Computed values

Within DFT (r2SCAN), RhAu₂Zn₄ intermetallic (No. 139) is found to have an average Bader charge of Rh of -0.75 e, an average Bader charge of Au of -0.60 e and an average Bader charge of Zn of 0.48 e.
Within r²SCAN+rVV10, thallium calcium lead iodide (Tl₂CaPbI₆) (No. 146) is found to have an average Bader charge of Tl of 0.63 e, an average Bader charge of Ca of 1.52 e, an average Bader charge of Pb of 1.05 e and an average Bader charge of I of -0.64 e.
ZrLi₂TeO₆ (No. 146) was studied in DFT (r2SCAN), where its average Bader charge of Li equals 0.90 e, its average Bader charge of Zr equals 2.72 e, its average Bader charge of Te equals 3.51 e and its average Bader charge of O equals -1.34 e.
Within r²SCAN+rVV10, SrHgNpBr6 (P312) is found to have an average Bader charge of Sr of 1.59 e, an average Bader charge of Hg of 0.07 e, an average Bader charge of Np of 2.12 e and an average Bader charge of Br of -0.63 e.
Ti₂Pd₄In₃ intermetallic (No. 12) was studied in DFT (r2SCAN), where its average Bader charge of Ti equals 1.42 e, its average Bader charge of Pd equals -0.93 e and its average Bader charge of In equals 0.29 e.
Within DFT (r2SCAN), HfZr3O (Pm-3m) is found to have an average Bader charge of Hf of -0.46 e, an average Bader charge of Zr of 0.67 e and an average Bader charge of O of -1.55 e.
Within r²SCAN+rVV10, Ba2GaGeAs (P21/m) is found to have an average Bader charge of Ba of 1.29 e, an average Bader charge of Ga of 0.02 e, an average Bader charge of Ge of -1.16 e and an average Bader charge of As of -1.44 e.
Within DFT (r2SCAN), yttrium zinc arsenide (Y₂ZnAs) (No. 38) is found to have an average Bader charge of Y of 1.52 e, an average Bader charge of Zn of -1.24 e and an average Bader charge of As of -1.81 e.
Within DFT (r2SCAN), yttrium scandium silicide (YScSi₂) (No. 38) is found to have an average Bader charge of Y of 1.51 e, an average Bader charge of Sc of 1.46 e and an average Bader charge of Si of -1.49 e.
Ba2OSe (P4/nmm) was studied in r²SCAN+rVV10, where its average Bader charge of Ba equals 1.46 e, its average Bader charge of O equals -1.45 e and its average Bader charge of Se equals -1.46 e.
strontium silver antimonide (Sr₃Ag₆Sb₅) (No. 59) was studied in r²SCAN+rVV10, where its average Bader charge of Sr equals 1.42 e, its average Bader charge of Ag equals -0.22 e and its average Bader charge of Sb equals -0.58 e.
RbLiU2Se5 (I4/mcm) was studied in r²SCAN+rVV10, where its average Bader charge of Rb equals 0.81 e, its average Bader charge of Li equals 0.88 e, its average Bader charge of U equals 1.95 e and its average Bader charge of Se equals -1.12 e.
Within r²SCAN+U, potassium lead plutonium chloride (K₂PbPuCl₈) (No. 10) is found to have an average Bader charge of K of 0.87 e, an average Bader charge of Pb of 1.37 e, an average Bader charge of Pu of 2.31 e and an average Bader charge of Cl of -0.68 e.
ZrTaNi₆ intermetallic (No. 187) was studied in DFT (r2SCAN), where its average Bader charge of Zr equals 1.62 e, its average Bader charge of Ta equals 1.35 e and its average Bader charge of Ni equals -0.49 e.
Within r²SCAN+rVV10, cesium gold tantalum sulfide (Cs₂AuTaS₄) (No. 70) is found to have an average Bader charge of Cs of 0.83 e, an average Bader charge of Au of 0.04 e, an average Bader charge of Ta of 2.00 e and an average Bader charge of S of -0.92 e.
calcium yttrium selenide (Ca₂Y₃Se₆) (No. 12) was studied in r²SCAN+rVV10, where its average Bader charge of Ca equals 1.47 e, its average Bader charge of Y equals 1.89 e and its average Bader charge of Se equals -1.43 e.
strontium cobalt chloride (SrCoCl₄) (No. 88) was studied in r²SCAN+U+rVV10, where its average Bader charge of Sr equals 1.65 e, its average Bader charge of Co equals 1.27 e and its average Bader charge of Cl equals -0.73 e.
La3Ag8Zn3 (C2/m) was studied in DFT (r2SCAN), where its average Bader charge of La equals 1.51 e, its average Bader charge of Ag equals -0.54 e and its average Bader charge of Zn equals -0.07 e.
Within DFT (r2SCAN), Hf₄ZrPd intermetallic (No. 123) is found to have an average Bader charge of Hf of 0.41 e, an average Bader charge of Zr of 0.13 e and an average Bader charge of Pd of -1.46 e.
Within r²SCAN+rVV10, RbSmS2 (R-3m) is found to have an average Bader charge of Rb of 0.80 e, an average Bader charge of Sm of 1.96 e and an average Bader charge of S of -1.38 e.
Within DFT (r2SCAN), Am2GeMoO8 (I-4) is found to have an average Bader charge of Am of 2.22 e, an average Bader charge of Ge of 2.44 e, an average Bader charge of Mo of 2.77 e and an average Bader charge of O of -1.21 e.
Zr4Pd7Ga6 (Im-3m) was studied in DFT (r2SCAN), where its average Bader charge of Zr equals 1.69 e, its average Bader charge of Pd equals -0.95 e and its average Bader charge of Ga equals -0.02 e.
thortveitite-type dimanganese diphosphate was studied in r²SCAN+U, where its average Bader charge of Mn equals 1.62 e, its average Bader charge of P equals 3.90 e and its average Bader charge of O equals -1.58 e.
SrMg₅Au₃ intermetallic (No. 63) was studied in DFT (r2SCAN), where its average Bader charge of Sr equals 1.46 e, its average Bader charge of Mg equals 1.46 e and its average Bader charge of Au equals -2.91 e.
Within DFT (r2SCAN), Zr₂Fe intermetallic (No. 62) is found to have an average Bader charge of Zr of 0.97 e and an average Bader charge of Fe of -1.94 e.
Mn₃Cr₂NbP₆O₂₄ (No. 1) was studied in r²SCAN+U, where its average Bader charge of Mn equals 1.74 e, its average Bader charge of Cr equals 2.00 e, its average Bader charge of Nb equals 2.94 e, its average Bader charge of P equals 3.88 e and its average Bader charge of O equals -1.48 e.
Within DFT (r2SCAN), Sc₃Cu₄Sn₄ intermetallic (No. 71) is found to have an average Bader charge of Sc of 1.52 e, an average Bader charge of Cu of -0.38 e and an average Bader charge of Sn of -0.76 e.
Within r²SCAN+U, lanthanum manganese oxide (La₂Mn₂O₇) (No. 227) is found to have an average Bader charge of La of 2.14 e, an average Bader charge of Mn of 2.02 e and an average Bader charge of O of -1.19 e.
tantalum molybdenum silicide (TaMo₄Si₃) (No. 140) was studied in DFT (r2SCAN), where its average Bader charge of Ta equals 0.72 e, its average Bader charge of Mo equals 0.28 e and its average Bader charge of Si equals -0.62 e.
nickel palladium germanide (Ni₁₂Pd₂Ge₇) (No. 174) was studied in DFT (r2SCAN), where its average Bader charge of Ni equals -0.05 e, its average Bader charge of Pd equals -0.19 e and its average Bader charge of Ge equals 0.14 e.
RuIrGaAl intermetallic (No. 216) was studied in DFT (r2SCAN), where its average Bader charge of Ru equals -1.03 e, its average Bader charge of Ir equals -1.89 e, its average Bader charge of Ga equals 0.74 e and its average Bader charge of Al equals 2.19 e.
Within r²SCAN+U, Rb3La2PuO6 (C2/m) is found to have an average Bader charge of Rb of 0.80 e, an average Bader charge of La of 2.04 e, an average Bader charge of Pu of 2.02 e and an average Bader charge of O of -1.42 e.